Calculated properties

| compound | space group | method | remark | ΔEf [eV atom⁻¹] |
|---|---|---|---|---|
| InB₃N₄ | Imm2 | SevenNet-l3i5 (machine-learned potential) | doubtful: it includes the strain energy of another functional's geometry | -0.10 |